{"compound": "CH4–graphite(0001) adsorption system", "system": "coverage 0.77 × 10¹⁴ cm⁻², molecular state", "method": "r²SCAN+rVV10", "shortest nonbonded C···C distance between adsorbate and surface [Å]": 3.33, "maximum adsorption-induced C–H bond length change [Å]": 0.002}
{"compound": "α-Al2O3", "space_group": "#167", "system": "substitutional hafnium on the aluminum site adjacent to substitutional nitrogen on the oxygen site (Hf_Al–N_O), charge -1, spin 1/2, about C1 symmetry, nucleus: O with 3 Al at 1.81 to 1.94 Å and 1 Hf at 2.07 Å, 2.07 Å from the atom with the most spin", "method": "DFT-HSE06", "¹⁷O A-tensor eigenvalue of smallest magnitude [MHz]": 8.85, "¹⁷O A-tensor eigenvalue of intermediate magnitude [MHz]": 10.2, "¹⁷O HFC principal value Aii (greatest in magnitude) [MHz]": -11.1, "core spin-polarisation contribution to A_iso(¹⁷O) [MHz]": 3.52}
{"compound": "4H-SiC", "system": "carbon antisite on the silicon site adjacent to fluorine in an interstitial position (C_Si–F_i), h configuration on the Si sublattice, M(q = 0) = 1 μ_B, M(q = -1) = 0 μ_B, with the q = -1 state metastable", "method": "DFT-HSE06", "remark": "one charge is never the lowest (negative U); the pair isn't bound at some charges; from an extrapolated curve; such barriers missed their lab check, and real ones can be far lower", "classical hole capture barrier at charge -1 from the configuration coordinate diagram [eV]": 0.78}
{"compound": "hydroxylated α-cristobalite SiO2(101) (single silanols, 4.9 OH/nm²)", "system": "reaction O-Si(NCO)3* + NH3 → O-Si(NCO)2(NH2)* + HNCO (co-reactant's ligand exchange; following O-H* + Si(NCO)4 → O-Si(NCO)3* + HNCO; the grafted Si is bonded to one O of the surface), lateral cell size 1.63 nm²", "method": "r²SCAN+rVV10", "remark": "this method missed its lab check on barriers; other bonds change too; the reference surface relaxed to a lower form", "intrinsic activation energy (adsorbed state to transition state) [eV]": 1.02, "transition-state energy relative to the separated reactants [eV]": 0.27, "reverse activation energy relative to the adsorbed products [eV]": 0.58, "overall activation energy (maximum energy increase from any state to any later state, including desorption) [eV]": 1.12}
{"compound": "fluorinated monoclinic HfO2(-111), with 18.3 F per nm²", "system": "reaction Hf* + 4 F* → Hf vacancy + HfF4(g) at a top Hf atom (originally bonded to 6 F; already out on the surface, 6.3 Å from its lattice site), in a rebuilt form of the surface, 1.31 nm² cell", "method": "rev-vdW-DF2//r²SCAN+rVV10", "remark": "not checked against measurements; the surface has many rebuilt forms, and lower ones may exist; the surface is metastable, as it has a lower form", "E_des of the etch product [eV]": 2.02}
{"compound": "amorphous In-Ga-Zn oxide (In:Ga:Zn = 3:1:1)", "system": "O atom (bonded to 3 In; 3.17 Å from the defect) at an O vacancy (charge 0; the missing O was bonded to 2 In and 2 Zn; nearest metals Zn at 1.4 Å, Zn at 1.5 Å, In at 2.4 Å, In at 2.6 Å and Zn at 3.6 Å)", "method": "LAK on r²SCAN geometries", "remark": "such values missed their lab check; a learned potential made the glass", "¹⁷O QCC (C_Q) [MHz]": 4.64}
{"compound": "HfO2", "space_group": "Pca21", "system": "Mg on Hf's site, net spin 0 μB at charge 0 and 1 μB at charge -1", "method": "HISS", "remark": "one charge is never the lowest (negative U); one vibration describes it poorly; from an extrapolated curve; such values missed their lab check", "Huang-Rhys parameter for charge state 0, from the relaxed geometry of charge state -1": 46}
{"compound": "3C-SiC (space group F-43m) with 1.56% of the C atoms replaced by Pb (7.6×10²⁰ cm⁻³)", "system": "periodically repeated neutral dopants, lattice constants fixed at the undoped r2SCAN values, no SOC", "method": "DFT-r2SCAN", "remark": "not checked against measurements", "ΔE on doping of the lowest split VBM level [eV]": -0.131, "SW of the lowest VBM sublevel [%]": 85, "doping-induced shift of the second-lowest VBM-derived level [eV]": 1.204, "spectral weight in the next-to-lowest level arising from valence band edge splitting [%]": 11}
{"compound": "HCO adsorbed at Ru(0001) with 1.3 nm⁻² of pre-adsorbed chd", "system": "1.59 nm² cell, chd: 1,3-cyclohexadiene", "method": "r²SCAN+rVV10//rev-vdW-DF2", "remark": "the same calculation in rev-vdW-DF2 missed its lab check on clean surfaces; an adsorbed state may be short-lived; the search may have missed a lower arrangement of the layer", "formation energy relative to CH4(g), H2O(g) and H2(g) [eV]": 1.22}
{"compound": "bare (0001)-oriented β-Si3N4 surface", "system": "Cl atom (bonded to Si of the surface) of the adsorbed product of the step SiCl3* → SiCl2* + Cl* (earlier: Si2Cl6 dissociates at its bond to SiCl3; SiCl3 = trichlorosilyl), surface coverage 0.67 nm⁻²", "method": "PBEsol ΔSCF on r²SCAN+rVV10 geometries", "remark": "not checked against measurements; the surface is metastable, as it has a lower form; the product may have lower forms", "Cl 2p3/2 core-electron binding energy shift (ΔCEBE) relative to Cl bound to Si in an isolated Si2Cl6 molecule [eV]": -2.01}
{"compound": "Ir(CH3NC(CH3)NCH2)(CO)2 adsorbed on Ir(111) precovered with 6.2 CN per nm²", "system": "lateral cell area: 1.61 nm²", "method": "rev-vdW-DF2", "remark": "the layer rearranges into a higher form than its reference, and a lower one may exist; the search may have missed a lower arrangement of the layer", "nearest-neighbor distance from adsorbate Ir to surface Ir [Å]": 2.94, "closest C(ads)–Ir(surf) contact [Å]": 2.19, "closest N(ads)–Ir(surf) contact [Å]": 2.06, "d(Ir–N) in the adsorbate [Å]": 2.27, "d_max(C-N) within the adsorbate [Å]": 1.50, "intramolecular C–C bond length of the adsorbed species [Å]": 1.50}
{"compound": "gas-phase dissociative electron attachment e⁻ + RuCpH(CO) → RuCp(CO) + H⁻", "method": "CCSD(T)//ωB97X-D3(BJ)", "remark": "not checked against measurements; some of this molecule's thresholds have a large triples correction", "thermodynamic threshold (T = 0 K) [eV]": 2.34}
{"compound": "amorphous ternary oxide containing indium and gallium in a mole ratio of 1 to 5", "system": "Ga atom (bonded to 4 O; 3.87 Å from the defect) at an O vacancy (charge 0; the missing O was bonded to 1 In and 2 Ga; nearest metals Ga at 1.4 Å, In at 1.7 Å, Ga at 2.6 Å, Ga at 3.5 Å and Ga at 3.5 Å)", "method": "LAK on r²SCAN geometries", "remark": "such values missed their lab check; a learned potential made the glass; includes a lasting rearrangement of the glass", "C_Q(⁷¹Ga) [MHz]": -14.6}
{"compound": "pristine Al(111)", "system": "surface Al atom (bonded to 6 Al, and to C of the adsorbate; 0.5 Å above the adsorbate-free surface's top heavy atom) beside the adsorbed product of the step Pt(MeCp)Me3 → Pt(MeCp)Me2* + Me*, surface coverage 0.91 nm⁻²", "method": "RPBE ΔSCF on r²SCAN+rVV10 geometries", "remark": "its lab check passed, but had no case like this; the product may have lower forms", "EB(Al 2p3/2) (EF = 0, calibrated to one experimental line) [eV]": 72.59, "XPS chemical shift of Al 2p3/2 from the substrate component [eV]": -0.06}
{"compound": "conversion of H2O and Ge(GeH3)3(OGeH3) to GeH4 and Ge(OH)(GeH3)2(OGeH3) in an aqueous medium", "system": "un-ionized molecules at 1 M in pure water, without explicit solvation", "method": "ωB97M-V/C-PCM//B3LYP-D4", "remark": "checked against only a few measurements", "G(products) − G(reactants) at 25 °C [kJ mol⁻¹]": -12.8}
{"compound": "reduced-density amorphous InGaZnO4 (ρ = 5.53 g cm⁻³)", "system": "O atom (bonded to 2 Ga and 1 Zn; 3.20 Å from the defect) at an O vacancy with one H 2.5 Å away (charge -1; as H on metal; the missing O was bonded to 4 In; the metals nearest to the vacant site are In at 1.9 Å, In at 2.0 Å, In at 2.5 Å, In at 2.7 Å and Ga at 3.6 Å)", "method": "DFT-r2SCAN", "remark": "not checked against measurements; a learned potential made the glass; metals trap two of the electrons, and in HSE06 such forms are almost never as stable as charge +1; includes a lasting rearrangement of the glass; without the cell's charged background, about 0.2 eV higher per unit of positive charge; with the core hole its sign may differ", "initial-state chemical shift of the O 1s binding energy from its mean in the defect-free film [eV]": 0.30, "ΔEB(O 1s, initial state) with respect to the same site in the defect-free cell [eV]": -0.11}
{"compound": "amorphous In-Ga-Zn oxide (In:Ga:Zn = 10:1:1)", "system": "O atom (bonded to 4 In; 3.57 Å from the defect) at an O vacancy (charge 0; the missing O was bonded to 3 In and 1 Ga; nearest metals Ga at 1.5 Å, In at 2.2 Å, In at 2.2 Å, In at 2.8 Å and In at 3.6 Å)", "method": "DFT-r2SCAN", "remark": "such values missed their lab check; a learned potential made the glass; the structure isn't a minimum in HSE06; includes a lasting rearrangement of the glass; the sign means little, as η is near 1", "¹⁷O QCC (C_Q) [MHz]": 0.47, "quadrupole asymmetry parameter η": 0.91}
{"compound": "NbAs", "space_group": "#109", "system": "freestanding (112) thin film (t = 1.13 nm), asymmetric slab of 10 atomic layers, ordered H adlayer of 3.2 atoms/nm² on the Nb-terminated top surface, T = 300 K, transport along [1-10], projected onto atomic spheres", "method": "DFT-r2SCAN", "remark": "magnetic here, unlike the bulk, perhaps spuriously; functionals differ widely on its moments; very sensitive to the Fermi level", "ballistic conductance projected onto layer 6 from the top (As), normalised to the total [%]": 1.2, "ballistic conductance projected onto layer 7 from the top (Nb), normalised to the total [%]": 16.4, "ballistic conductance projected onto layer 8 from the top (As), normalised to the total [%]": 1.7, "ballistic conductance projected onto layer 9 from the top (Nb), normalised to the total [%]": 24.0, "ballistic conductance projected onto layer 10 from the top (As), normalised to the total [%]": 1.8}
{"compound": "wurtzite GaN", "space_group": "#186", "system": "substitutional fluorine on the nitrogen site adjacent to substitutional germanium on the gallium site (F_N–Ge_Ga), net magnetization 0 μB (q = +3), 1 μB (q = +2)", "method": "DFT-r2SCAN", "remark": "one charge is never the lowest (negative U); the pair isn't bound at some charges; this method missed its lab check", "E(3+/2+) - E_VBM [eV]": 0.87, "E_CBM - E(3+/2+) [eV]": 1.50}
{"compound": "second transition state in the aqueous cleavage of the Si-O bond of SiF3-OAl(OH)3⁻ (a cluster model of a silicate of Al) by HF2⁻", "system": "3 further explicit waters, etchant at 1 mol/L, associative path; at this point: Si-O forms and H transfer", "method": "B3LYP-D4/C-PCM", "remark": "continuum solvation is poor at so high a charge", "Si(central)–O(leaving) bond length [Å]": 1.678, "imaginary frequency magnitude [1/cm]": 90, "length of the partially formed Si-O bond [Å]": 2.829, "angle of the bond being formed to the leaving-group bond [degrees]": 76}
{"compound": "otherwise adsorbate-free Si(001)(2×1)", "system": "band of the scissor of SiH2 bonded to two Ge (one mode per cell) at the reacting site before the step SiH2* → SiH* + H* (bridging neighbouring atoms of two dimers in one row (Ge and Ge)), A_cell = 2.4 nm²", "method": "r²SCAN+rVV10", "wave number (harmonic) [1/cm]": 906, "ω_harm (D in place of H) [1/cm]": 656}
{"compound": "a-In–Ga–Zn–O with cation ratio In:Ga:Zn = 1:3:2", "system": "O atom (bonded to 1 In, 1 Ga and 1 Zn; 2.84 Å from the defect) at an O vacancy holding one H (charge -1; as H on metal; the missing O was bonded to 2 In, 1 Ga and 1 Zn; nearest metals Ga at 2.1 Å, In at 2.2 Å, Zn at 2.2 Å, In at 2.4 Å and Zn at 3.2 Å)", "method": "DFT-r2SCAN", "remark": "not checked against measurements; a learned potential made the glass; it may ionize in a larger cell; metals trap two of the electrons, and in HSE06 such forms are almost never as stable as charge +1; without the cell's charged background, about 0.2 eV higher per unit of positive charge; with the core hole its sign may differ", "initial-state chemical shift of the O 1s binding energy from its mean in the defect-free film [eV]": -0.38, "ΔEB(O 1s, initial state) with respect to the same site in the defect-free cell [eV]": -0.04}
{"compound": "Ge", "space_group": "Fd-3m", "system": "C on Ge's site at the 90° Shockley partial, Burgers vector 1/6⟨112⟩, line along ⟨110⟩, glide plane (111), core structure: glide set, with the single-period reconstruction, one defect per 16.1 Å of line", "method": "DFT-r2SCAN", "nearest-neighbour distance of C in the bulk, charge state 0 [Å]": 2.10, "Löwdin charge of C in the bulk, charge state 0 [e]": -0.61, "relaxation volume Ω_rel in the bulk for charge state 0 [Å3]": -27.0}
{"compound": "the reaction RhH(CO)4* → Rh(CO)4* + H* on Rh(111) precovered with 6.0 CO per nm²", "system": "1.01 nm² cell", "method": "r²SCAN+rVV10//rev-vdW-DF2", "remark": "the same calculation in rev-vdW-DF2 missed its lab check on clean surfaces' barriers; the layer rearranges into a higher form than its reference, and a lower one may exist; any barrier to entering the layer is left out; the slab's lower magnetic state isn't used", "transition-state energy referenced to the vapour-phase reactant [eV]": -3.75}